First-principles data

B3LYP-D4/C-PCM with 12 explicit outer waters predicts that aqueous [Ru(C2O4)(OH)(H2O)3]⁻ (octahedral, singlet, ligand bound by 2 carboxyl O; ligand, in any protonation state: oxalate) has an average Ru–O bond distance for coordinated carboxy groups of 2.091 Å, a mean Ru–OH bond distance of 2.111 Å, an average ruthenium–water bond length of 2.175 Å, a H-bond count with outer waters (solute as donor) of 7 and a number of hydrogen bonds donated to the solute by outer-shell water molecules of 9.